r2SCAN+rVV10 predicts that ZrIrTe in P4/nmm has a formation energy of -0.76 eV/atom.

r2SCAN predicts that orthorhombic Al₂NiSc in Cmcm, no. 63 has a formation energy of -0.69 eV/atom.

r2SCAN+rVV10 predicts that beta-Hg₃K₂Ge₂S₈ has a formation energy of -0.66 eV/atom.

r2SCAN predicts that tetragonal Bi₄In₂Pd₃ in P4/mmm, no. 123 has a formation energy of -0.29 eV/atom.

PBE gives orthorhombic AlNiMn₂ in Pmma, no. 51 a formation energy of -0.21 eV/atom.

PBE gives chalcopyrite AlCuSe₂ a formation energy of -0.63 eV/atom.

Measurements on AgInSe2 (I-42d) find a formation enthalpy of -241.8 kJ/mol. HSE06+D3 predicts that chalcopyrite AgInSe2 in I-42d has a formation energy of -0.48 eV/atom.

r2SCAN+D4 predicts that triclinic SbCl₅·H₂O in P1, no. 1 has a formation energy of -0.81 eV/atom.

r2SCAN gives PtKrF6 in P-1 a formation energy of -1.08 eV/atom.

r2SCAN predicts that cubic CrAgS₂ in Fd3̄m, no. 227 has a formation energy of -0.66 eV/atom.

r2SCAN predicts that rhombohedral IrUO₆ in R3̄, no. 148 has a formation energy of -1.85 eV/atom.

r2SCAN predicts that orthorhombic AuBa₂Cl₂F₃ in Cmme, no. 67 has a formation energy of -2.98 eV/atom.

r2SCAN+U+rVV10 gives LiNbO3-type NiPbO₃ a formation energy of -1.15 eV/atom.

r2SCAN gives orthorhombic ZrAg₂BaSe₄ in I222, no. 23 a formation energy of -1.21 eV/atom.

r2SCAN gives SrPb in Cmcm a formation energy of -0.72 eV/atom.

r2SCAN predicts that tetragonal RuMgO₄ in I4₁md, no. 109 has a formation energy of -1.57 eV/atom.

Measurements on NaI (Fm-3m) find a formation enthalpy of -288 kJ/mol (298 K). HSE06 predicts that cubic NaI in F4̄3m, no. 216 has a formation energy of -1.36 eV/atom.

r2SCAN predicts that orthorhombic Mn₃SrBaAs₄ in Amm2, no. 38 has a formation energy of -0.96 eV/atom.

r2SCAN predicts that monoclinic Al₃Fe₅O₁₂ in Pc, no. 7 has a formation energy of -2.22 eV/atom.

r2SCAN+rVV10 gives triclinic LiH₅TeO₆ in P1, no. 1 a formation energy of -1.22 eV/atom.

In experiments on FeO2H (α, goethite, Pnma), the formation enthalpy is -133.6 kcal/mol, or -1.448 eV/atom. r2SCAN+rVV10 predicts that orthorhombic FeO₂H in Pca2₁, no. 29 has a formation energy of -1.39 eV/atom.

r2SCAN predicts that belloite (CuOHCl) has a formation energy of -0.88 eV/atom.

r2SCAN gives trigonal Ir₂HfSi₂ in P3̄m1, no. 164 a formation energy of -0.68 eV/atom.

r2SCAN+rVV10 predicts that orthorhombic LuRbOF₂ in Pmma, no. 51 (spin polarization neglected) has a formation energy of -3.62 eV/atom.